r2SCAN meta-GGA run on Ir3 W1 (space group #59), (001) facet, 9.6 Å film finished: surface energy = 3.03 J/m2
r²SCAN+D3(BJ) run on 1T''-VTe₂ finished: magnetic moment = 0.48 μB/atom
HSE06 hybrid DFT run on η-carbide-type Ti₄Ni₂O, F atom occupying an O lattice site, 1 in 4 finished: density of states within about 0.4 eV of the Fermi level = 0.350 states/eV per atom, spin polarisation near the Fermi level = 19.73 %, net spin moment of the cell = 14.47 μB, largest spin moment on one atom = 0.618 μB
DFT (PBEsol) run on L12 TiPt₃ (space group #221), Cr atom occupying a Ti lattice site, 1 in 8 finished: spin polarisation near the Fermi level = 27.48 %, net spin moment of the cell = 3.818 μB, largest spin moment on one atom = 3.010 μB
r²SCAN+rVV10 run on Fe2 Pt3 (space group #43) finished: magnetic moment = 1.56 μB/atom
r2SCAN meta-GGA run on Mo2CrIr5 (space group Amm2), neutral C interstitial, 32-atom cell, from the pure elements finished: formation energy = 1.64 eV
HSE06 hybrid DFT run on RuNi4Ag3 (space group P1) finished: theoretical band gap = 0.00 eV
HISS run on Al2 Cu4 Y1 (space group #139), (101) facet, 7.9 Å film (remark: doubtful) finished: density of states within about 0.2 eV of the Fermi level = 0.275 states/eV per atom
DFT (PBEsol) run on Al2 C2 Cr3 W1 (space group #156) finished: bulk modulus = 208 GPa
r2SCAN meta-GGA run on TiNb2Mo3 (space group Cmm2), (010) surface, 11.3 Å film finished: mean distance to the nearest neighbour = 2.692 Å, distance between the film's outermost nuclei = 9.200 Å, shortest distance between two atoms = 2.620 Å
HSE06 hybrid DFT run on Ba2HfSe4 (space group I4/mmm), (100) surface, 7.7 Å film finished: mean distance to the nearest neighbour = 2.777 Å, distance between the film's outermost nuclei = 5.775 Å, shortest distance between two atoms = 2.484 Å
r²SCAN+rVV10 run on Ir2CoNiAl4 (space group P4/mmm), Fe substituting for Ni, 1 in 4 finished: substitution energy = 0.75 eV
HSE06 hybrid DFT run on F6 Rh1 Y1 (space group #148), neutral Rh-on-Y antisite, 32-atom cell (remark: doubtful: it relaxed to a cell whose proportions differ from the given one's by over 8%) finished: theoretical widest gap near the Fermi level = 2.224 eV, theoretical gap between filled and empty levels = 2.224 eV
HSE06 hybrid DFT run on In3Al2P3Sb2 (space group Cm), (010) surface, 6.3 Å film finished: theoretical smallest direct gap = 1.184 eV
r2SCAN meta-GGA run on Ir1 Pt8 (space group #139), (110) facet, 17.6 Å film finished: mean distance to the nearest neighbour = 2.737 Å, distance between the film's outermost nuclei = 15.59 Å, shortest distance between two atoms = 2.698 Å
r2SCAN meta-GGA run on Cd2 Mg1 S2 Te2 Zn1 (space group #35) finished: energy of mixing from MgCd2ZnTe4 and MgCd2ZnS4 in the P-42m structure = 48.11 meV/atom
DFT (PBEsol) run on famatinite Cu₃SbS₄, Co atom occupying a Sb lattice site, 1 in 4 finished: substitution energy = -0.16 eV
DFT (PBEsol) run on Ba9 In4 (space group #2), neutral Ba vacancy (3-fold site), 26-atom cell, In-rich finished: formation energy = 0.73 eV
SG4 run on S5 Se1 Zr3 (space group #1) finished: theoretical widest gap near the Fermi level = 0.715 eV, theoretical gap between filled and empty levels = 0.715 eV
DFT (PBEsol) run on Au1 Mg1 Sr1 (space group #62), (001) facet, 13.4 Å film finished: work function = 2.60 eV
HSE06 hybrid DFT run on Na3SbCo2O6 (space group C2/m), (010) surface, 9.1 Å film finished: largest spin moment on one atom = 2.688 μB
MS1 run on As1 Ga1 In1 P1 (space group #3), neutral P vacancy (site 1 of 2), 24-atom cell finished: theoretical widest gap near the Fermi level = 0.336 eV, theoretical gap between filled and empty levels = 0.000 eV
SevenNet-0 (machine-learned potential) run on Mo5 Sc1 (space group #65), neutral Sc vacancy, 36-atom cell, Sc-rich finished: formation energy = 2.31 eV
r2SCAN meta-GGA run on Au8 Sb1 (space group #139) finished: density of states within about 0.2 eV of the Fermi level = 0.302 states/eV per atom
r²SCAN+SOC run on Al4 C6 Hf1 Zr2 (space group #166), (0001) facet, 16.3 Å film finished: density of states within about 0.2 eV of the Fermi level = 0.157 states/eV per atom
HSE06 hybrid DFT run on Al2 Ga2 La3 (space group #71) finished: volume = 27.4 Å³/atom
HSE06 hybrid DFT run on Mn2 Ni1 Pt6 (space group #69), (001) facet, 11.6 Å film (remark: not the ground state; doubtful) finished: work function = 5.02 eV
optB88-vdW run on SnCoGe (space group F-43m), (110) surface, 14.5 Å film (remark: doubtful: the k-mesh, or the interpolation on it, may be too coarse) finished: density of states within about 0.2 eV of the Fermi level = 0.638 states/eV per atom
SevenNet-l3i5+D3(BJ) (machine-learned potential) run on pyrite-type SnO₂ (space group #205), Lu atom occupying a Sn lattice site, 1 in 8 finished: substitution energy = -3.98 eV
PBEsol+DMFT run on Co1 Hf1 Ru1 Sc1 (space group #216), Ni atom occupying a Co lattice site, 1 in 8 finished: largest lasting moment of a d shell in the paramagnet = 0.317 μB, largest instantaneous moment of a d shell = 1.455 μB
HSE06 hybrid DFT run on CoNi3Al4 (space group C2/m) finished: density of states within about 0.4 eV of the Fermi level = 0.228 states/eV per atom, spin polarisation near the Fermi level = -3.05 %, largest spin moment on one atom = 1.441 μB
DFT-LDA run on TiSnS3Se, neutral S vacancy (site 4 of 6) in a sheet, 36-atom cell finished: theoretical gap between filled and empty levels = 0.061 eV